Calculated properties

r²SCAN ΔSCF on r²SCAN+rVV10 geometries gives a C atom (in C4H12NSi; bonded to 2 H, N and C; one of 2 alike) of the adsorbed product of the step N-H* + SiH2(NEt2)2 → N-SiH2(NEt2)* + HNEt2 on (0001)-oriented β-Si3N4 with surface concentrations of 6.0 × 10¹⁴ NH2/cm² and 6.0 × 10¹⁴ NH/cm² (0.67 nm⁻² coverage) (remark: its lab check passed, but had no case like this; the product may have lower forms) a binding energy Eb of the carbon 1s level with respect to the vacuum level of the surface without adsorbates (calibrated to one measured line) of 289.96 eV.
PBEsol ΔSCF on r²SCAN+rVV10 geometries predicts that a C atom (in a molecule with no bond to the surface; bonded to 3 H and O) of intact adsorbed SiMe3(OMe) on amorphous SiO2 with 4.1 OH per nm² (coverage 0.69 per nm²) (remark: its lab check passed, but had no case like this; one small patch, and a learned potential made the glass; the surface is metastable, as it has a lower form) has a binding energy Eb of the carbon 1s level with respect to the vacuum level of the surface without adsorbates (calibrated to one measured line) of 291.62 eV.
PBEsol ΔSCF on r²SCAN+rVV10 geometries predicts that a C atom (in C9H15Pt; bonded to H, 2 C and Pt, and to Ir of the surface; one of 2 alike) of the adsorbed product of the step Pt(MeCp)Me3 → C9H15Pt* + H* (Pt(MeCp)Me3 dissociates at a C-H bond of the ring's methyl) on bare Ir(111) surface (0.98 nm⁻² coverage) (remark: its lab check passed, but had no case like this; the product may have lower forms) has a BE(C 1s) relative to the Fermi edge with single-line experimental calibration of 284.73 eV.
r²SCAN ΔSCF on r²SCAN+rVV10 geometries gives a C atom (in CO; bonded to O, and to 3 Pt of the surface) of the adsorbed product of the step Mo(CO)6 → Mo(CO)5* + CO* on bare Pt(111) surface (0.94 nm⁻² coverage) (remark: its lab check passed, but had no case like this; the program warned about the relaxation's electronic state; the product may have lower forms) a BE(C 1s) relative to the Fermi edge with single-line experimental calibration of 285.72 eV.
RPBE ΔSCF on r²SCAN+rVV10 geometries predicts that a C atom (in CH3; bonded to 3 H, and to 3 Cu of the surface) of reacted ZnMe2 (split into CH3Zn (on Cu) and CH3 (on Cu)) on bare Cu(111) surface (1.14 nm⁻² coverage) (remark: its lab check passed, but had no case like this; other products may be lower) has a BE(C 1s) relative to the Fermi edge with single-line experimental calibration of 283.70 eV.
RPBE ΔSCF on r²SCAN+rVV10 geometries predicts that a C atom (bonded to 3 H and C; 2.4 Å above the adsorbate-free surface's top heavy atom) of intact adsorbed Si(OEt)4 on Ru(0001), with a quarter layer of O in hcp hollows (2×2) (coverage 0.99 per nm²) (remark: its lab check passed, but had no case like this; the hole is probably overscreened in this small cell) has a BE(C 1s) relative to the Fermi edge with single-line experimental calibration of 284.88 eV.
PBEsol ΔSCF on r²SCAN+rVV10 geometries gives a C atom (bonded to 2 H and C) of gaseous propene (isolated molecule) a C 1s core ionization energy (vacuum-level reference, calibrated using one measured peak) of 290.29 eV and a carbon 1s core-electron binding energy shift (ΔCEBE) from C bonded to 4 H in gaseous CH4 of -0.55 eV.
HSE06 ΔSCF on r²SCAN+rVV10 geometries predicts that a C atom (bonded to O and 2 C; C-O 1.31 Å, C-C 1.36 to 1.52 Å) of gaseous hexafluoroacetylacetone (enol) (Hhfac) (molecule in isolation) has a C 1s core ionization energy (vacuum-level reference, calibrated using one measured peak) of 294.48 eV and a carbon 1s core-electron binding energy shift (ΔCEBE) from C bonded to 4 H in gaseous CH4 of 3.64 eV.
PBEsol ΔSCF on r²SCAN+rVV10 geometries predicts that a C atom (in C6H18HfN3; bonded to 3 H and N; one of 6 alike) of the adsorbed product of the step O-H* + Hf(NMe2)4 → O-Hf(NMe2)3* + HNMe2 on (111) face of TiN with a full O adlayer, one-third H-capped, occupying the positions of the missing next N layer (1.08 nm⁻² coverage) (remark: its lab check passed, but had no case like this; an idealized termination; the product may have lower forms; the hole is probably overscreened in this small cell) has a BE(C 1s) relative to the Fermi edge with single-line experimental calibration of 286.19 eV.
PBEsol ΔSCF on r²SCAN+rVV10 geometries predicts that a C atom (in CH3Cl2Si; bonded to 3 H and Si) of reacted SiMeCl3 (split into CH3Cl2Si (on O) and Cl (with no bond to the surface)) on amorphous Al2O3 with 7.2 OH per nm² (coverage 0.90 per nm²) (remark: its lab check passed, but had no case like this; one small patch, and a learned potential made the glass; the surface is metastable, as it has a lower form; other products may be lower) has a binding energy Eb of the carbon 1s level with respect to the vacuum level of the surface without adsorbates (calibrated to one measured line) of 289.57 eV.
RPBE ΔSCF on r²SCAN+rVV10 geometries gives a C atom (bonded to H, 2 C and Co; one of 5 alike) of intact adsorbed CoCp(CO)2 on bare Rh(111) surface (1.01 nm⁻² coverage) (remark: its lab check passed, but had no case like this; at best metastable, as a reacted form is lower) a BE(C 1s) relative to the Fermi edge with single-line experimental calibration of 284.13 eV.
HSE06 ΔSCF on r²SCAN+rVV10 geometries gives a C atom (bonded to 3 H and Si; one of 3 alike) of intact adsorbed SiMe3(NMe2) on amorphous HfO2 with 6.7 OH per nm² (coverage 0.84 per nm²) (remark: its lab check passed, but had no case like this; one small patch, and a learned potential made the glass) a binding energy Eb of the carbon 1s level with respect to the vacuum level of the surface without adsorbates (calibrated to one measured line) of 289.10 eV.
HSE06 ΔSCF on r²SCAN+rVV10 geometries predicts that a C atom (bonded to 3 C and Ru; C-C 1.43 to 1.50 Å, C-Ru 2.15 Å; one of 2 alike) of gaseous (2,4-dimethylpentadienyl)(ethylcyclopentadienyl)ruthenium (Ru(EtCp)(dmpd)) (isolated molecule) (remark: its lab check passed, but lacked some of these elements) has a C 1s core ionization energy (vacuum-level reference, calibrated using one measured peak) of 290.31 eV and a carbon 1s core-electron binding energy shift (ΔCEBE) from C bonded to 4 H in gaseous CH4 of -0.53 eV.
PBEsol ΔSCF on r²SCAN+rVV10 geometries predicts that a C atom (bonded to 3 H and N; one of 4 alike) of intact adsorbed SiMe2(NMe2)2 on pristine NiAl(110) (1.08 nm⁻² coverage) (remark: its lab check passed, but had no case like this; the hole is probably overscreened in this small cell) has a BE(C 1s) relative to the Fermi edge with single-line experimental calibration of 286.04 eV.
r²SCAN ΔSCF on r²SCAN+rVV10 geometries predicts that a C atom (bonded to H and 2 C, and to W of the surface; one of 3 alike) of intact adsorbed aniline on bare W(110) (coverage 0.88 per nm²) (remark: its lab check passed, but had no case like this) has a BE(C 1s) relative to the Fermi edge with single-line experimental calibration of 284.18 eV.
RPBE ΔSCF on r²SCAN+rVV10 geometries gives a C atom (in CO; bonded to O, and to 2 Mo of the surface) of reacted tricarbonyl(1,3-cyclohexadiene)ruthenium (split into C8H8O2Ru (on Mo and O) and CO (on Mo)) on Mo(110)-(2×1)-O (θ = 1/2, 3-fold hollow sites) (0.89 nm⁻² coverage) (remark: its lab check passed, but had no case like this; other products may be lower) a BE(C 1s) relative to the Fermi edge with single-line experimental calibration of 285.17 eV.